MoCl₂ on Si-terminated h-MoSi₂(10-11) was studied in rev-vdW-DF2 (remark: this method missed its lab check; a bond is so stretched that an adsorbate may be little more than its pieces; some starts fell apart, so it may be short-lived), where its formation energy, ΔE_form, using solid Mo, HCl gas and H₂ gas as references equals -1.98 eV.
Within DD-PBE0, a hole-induced peroxide defect (self-trapped holes, net charge +2) in amorphous In-Ga-Zn oxide of atomic ratio In:Ga:Zn = 4:2:3 (on atoms within a few Å of an O site at the top of the valence band, originally bonded to In at 2.10 Å, In at 2.11 Å, In at 2.17 Å, Zn at 2.34 Å, Fermi level at the conduction band minimum, against the perfect film) (remark: a learned potential made the glass; not checked against measurements, and a related check on crystals missed; one site in one model) is found to have a formation energy in charge state +2 of 3.81 eV.
a defect of charge +2 consisting of holes self-trapped as a peroxide in a loosely packed amorphous InGaZnO₄ network of density 5.53 g/cm³ (on atoms within a few Å of an O site at the top of the valence band, originally bonded to Ga at 1.82 Å, Zn at 2.03 Å, In at 2.05 Å, Fermi level at the conduction band minimum, against the perfect film) was studied in HISS (remark: a learned potential made the glass; not checked against measurements, and a related check on crystals missed; one site in one model), where its formation energy in charge state +2 equals 4.16 eV.
Within optB88-vdW//rev-vdW-DF2, Cp adsorbed on Si/Ti-terminated C54-TiSi2(131) (axes a < b < c) (remark: the same calculation in rev-vdW-DF2 missed its lab check) is found to have an E_form using CH₄ gas and H₂ gas as references of 3.80 eV.
Within HSE06 (relaxed in HSE06), oxygen interstitial (O_i) in a-In-Ga-Zn-O with In:Ga:Zn = 2:1:1 (at a site where it rests at charge 0 as a peroxide ion, with O bonded to In at 2.18 Å, Ga at 2.19 Å, In at 2.24 Å, and O bonded to In at 2.11 Å, Fermi level at the conduction band minimum, against ½O2) (remark: a learned potential made the glass; not checked against measurements, and a related check on crystals missed; one site in one model) is found to have a formation energy in charge state 0 of 0.86 eV and a formation energy in charge state -2 of -0.80 eV.
Within r2SCAN+rVV10//rev-vdW-DF2, Cp adsorbed on Al/Ni-terminated NiAl(110) precovered with 12.2 Al per nm² (1.64 nm² cell) (remark: the same calculation in rev-vdW-DF2 missed its lab check on clean surfaces) is found to have an E_form using CH₄ gas and H₂ gas as references of 5.50 eV.
Within r2SCAN+rVV10//rev-vdW-DF2, SiH₂Cl_ad on the mixed Ni–Si termination of NiSi(111) already covered by Si adatoms at an areal density of 2.6 nm⁻² (1.16 nm² cell) (remark: the same calculation in rev-vdW-DF2 missed its lab check on clean surfaces) is found to have a formation energy taking SiH₄(g), HCl(g) and H₂(g) as reference states of -1.56 eV and an adsorption energy difference from the bare surface (positive if weaker) of 0.32 eV.
the Cl-for-O substitution in amorphous In-Ga oxide with 3 In to every 1 Ga (at an O site originally bonded to Ga at 1.84 Å, Ga at 1.88 Å, In at 2.18 Å, Fermi level at the conduction band minimum, against ½Cl2 and ½O2) was studied in HSE06 (remark: a learned potential made the glass; not checked against measurements; one site in one model), where its formation energy in charge state +1 equals 2.25 eV.
Within optB88-vdW//rev-vdW-DF2, CH₂CHCH₂_ad on the mixed Co–Si termination of CoSi(100) already covered by Si adatoms at an areal density of 15.4 nm⁻² (1.17 nm² cell) (remark: the same calculation in rev-vdW-DF2 missed its lab check on clean surfaces; the surface itself rearranges; the layer rearranges into a higher form than its reference, and a lower one may exist) is found to have an E_form using CH₄ gas and H₂ gas as references of 1.38 eV and an adsorption energy difference from the bare surface (positive if weaker) of -0.45 eV.
Within HSE06, interstitial F in amorphous In-Ga-Zn oxide (In:Ga:Zn = 4:1:1) (at a site where it rests at charge -1 as a fluoride ion, with F bonded to Zn at 2.01 Å, Zn at 2.15 Å, In at 2.26 Å, Fermi level at the conduction band minimum, against ½F2) (remark: a learned potential made the glass; not checked against measurements; one site in one model) is found to have a formation energy in charge state -1 of -3.05 eV.
a vacancy of Ta in amorphous Ru37Ta37N26 (mean over sites) was studied in RPBE on r2SCAN geometries (remark: not checked against measurements; a learned potential made the glass; only 2 sites gave a value; sites were chosen for an easy hop of the host's atom), where its vacancy formation energy with μ_Ta = E_bulk(Ta) equals 2.23 eV.
Within RPBE//rev-vdW-DF2, atomic H adsorbed on Rh(111) precovered with 7.9 H per nm² (1.01 nm² cell) (remark: the same calculation in rev-vdW-DF2 missed its lab check on clean surfaces) is found to have a ΔEf (vs. H₂(g)) of -0.32 eV and an adsorption energy difference from the bare surface (positive if weaker) of 0.06 eV.